DFT results

- strontium cadmium antimonide (SrCd2Sb2) in #164: r2SCAN+rVV10 ρ 6.11 g/cm³, E_hull (compound itself excluded from the hull) -60 meV per atom, cohesive energy E_c 2.68 eV per atom
- aluminum zirconium selenide (AlZr4Se8) in #216: r²SCAN ρ 5.33 g/cm³, E_hull (compound itself excluded from the hull) 25 meV per atom, cohesive energy E_c 5.03 eV per atom, density of states at the Fermi level 0.38 per eV per atom